{"formula": "initially bare Cu(111), then modified (added F: 1.5 per nm²)", "case": "recoil ejection of CuF from the surface, kick along the outward normal to the group CuF as a whole with ligands that it shared with its neighbours, which has 9 Cu-Cu and 2 F-Cu bonds to the surface and whose Cu lies 1.40 Å below the highest atom, 0.66 nm² cell at 0 K", "xc": "r²SCAN", "mean length of its Cu-Cu bonds to the surface (before the kick) [Å]": 2.55, "mean length of its F-Cu bonds to the surface (before the kick) [Å]": 2.06, "Cu-F bond length within the group (before the kick) [Å]": 2.08, "total Bader charge of the group before recoil [e]": -0.55, "Bader effective charge of the struck copper atom before momentum transfer [e]": 0.18, "pre-recoil average Bader net charge of the copper atoms bonded to it [e]": 0.04}
{"formula": "pair of neutral Tc and Ba atoms in vacuum", "case": "lowest-energy state found, zero impact parameter, as a function of c.m. collision energy", "xc": "scalar-relativistic ωB97M-V", "remark": "not checked against measurements", "apsis of the collision at 1 eV [angstrom]": 1.966, "apsis of the collision at 3 eV [angstrom]": 1.859, "apsis of the collision at 10 eV [angstrom]": 1.683, "apsis of the collision at 30 eV [angstrom]": 1.480, "apsis of the collision at 100 eV [angstrom]": 1.221, "apsis of the collision at 300 eV [angstrom]": 0.975}
{"formula": "elementary step CH3CH2OH* → CH3CHOH* + H* on Br-covered Mo(110) with 5.3 preadsorbed Br atoms per nm²", "case": "A = 1.12 nm²", "xc": "r²SCAN+rVV10//rev-vdW-DF2", "remark": "not checked against measurements; the layer rearranges into a higher form than its reference, and a lower one may exist", "energy of reaction with all species adsorbed separately [eV]": 0.05}
{"formula": "H_i defect in amorphous In-Zn oxide, cation ratio In:Zn = 5:1", "case": "Δμ = 0 relative to ½H2, E_F = CBM, sample 5 with 174 atoms", "xc": "HISS", "remark": "a learned potential made the glass; the activation energy is too high, to judge by measurements", "formation plus migration energy for long-range diffusion, from the lowest-energy site, charge state +1 [eV]": 0.10}